Computed values

compound  symmetry  case  method  remark  γ_surf [J/m²]
CsRb2AuPb2Sn2  #59  (1 1 0) slab, alternative slab cut  r2SCAN+rVV10  may be polar  0.32
sodium silver fluoride NaAgF2  #156  (11-21) slab  r2SCAN  perhaps lowered by a distortion  0.41
zirconium tin oxide ZrSn2O6  #162  (10-12) slab  r2SCAN  -  1.31
thorium gold bismuth arsenide Th4AuBi2As  #123  (1 1 2) slab  r2SCAN+rVV10  -  0.98
NaInS2  P-4m2  (100) surface  r2SCAN  -  0.43
Mg3Te2Se  #9  (1 0 1) slab  r2SCAN+rVV10  -  0.51
silver arsenide AgAs3  #122  (1 0 1) slab  r2SCAN+rVV10  -  0.44
TaFe4P2  P42/mnm  (201) surface  r2SCAN  -  1.66
TiMoCo2Ge2  I-42d  (111) surface, no spin  r2SCAN+rVV10  may be polar  2.84
Fe-Pd-Au compound FePd6Au  #123  (1 1 2) slab  r2SCAN  -  1.48
Y2PtAs2  P63/mmc  (10-10) surface  r2SCAN  -  1.28
Cs2BaTe2O8  #8  (0 0 1) slab  r2SCAN  -  0.18
Sc2SeS  R3m  (01-15) surface  r2SCAN  -  0.82
Fe-Be compound FeBe2  #227  (1 1 0) slab  r2SCAN  -  2.85
Mn5Si3C  #193  (10-11) slab  r2SCAN  -  1.72
RaTl2GePo4  P-421c  (210) surface  r2SCAN  perhaps lowered by a distortion  0.23
K5Hg3Sn2Bi  Cmc21  (112) surface  r2SCAN+rVV10  perhaps lowered by a distortion  0.32
cobalt aluminum silicide Co5Al4Si  #123  (1 1 1) slab  r2SCAN  -  2.33
antiperovskite Mn3PtN  Pm-3m  (110) surface  r2SCAN  -  1.67
Rb6As2TeSe3S4  #2  (0 1 -1) slab  r2SCAN  -  0.19
FrNdCdPo3  #63  (0 1 0) slab  r2SCAN+rVV10  -  0.37
strontium yttrium copper oxide SrY3Cu4O8  #166  (10-11) slab  r2SCAN  -  0.68
TeO3  #92  (1 1 1) slab  r2SCAN  -  0.04
Hg2PoTe  #55  (2 0 1) slab  r2SCAN+rVV10  -  0.27
R-Nb2O5  C2/m  (311) surface  r2SCAN  -  0.61
strontium lanthanum nickel nitride SrLa5Ni2N6  #129  (2 1 0) slab  r2SCAN  -  0.97
CeSiC2  #122  (1 0 0) slab  r2SCAN  -  1.40
Rb3TlAt4  R-3m  (0001) surface  r2SCAN+rVV10  -  0.24
Hg2SiSF6  #227  (1 0 0) slab  r2SCAN  -  0.72
Fe4Co3Ni  P4/mmm  (211) surface  r2SCAN  -  2.66
Sr2ScCrAsO3  P4/nmm  (101) surface  r2SCAN  -  0.96
Ba2SrIrO6  C2/m  (31-1) surface  r2SCAN  -  1.07